Q: What does LAK on r2SCAN geometries give for an O atom (bonded to 1 In, 1 Ga and 1 Zn; 3.49 Å from the defect) at an O vacancy holding one H (charge -1; as H on metal; the missing O was bonded to 2 In, 1 Ga and 1 Zn; nearest metals In at 1.9 Å, Ga at 1.9 Å, Zn at 2.0 Å, In at 2.7 Å and Ga at 3.6 Å) in a-InGaZnO4 obtained at a quenching rate of 270 K ps⁻¹ (remark: such values missed their lab check; a learned potential made the glass; it may ionize in a larger cell; metals trap two of the electrons, and in HSE06 such forms are almost never as stable as charge +1)?
A: The C_Q(¹⁷O) is 5.21 MHz.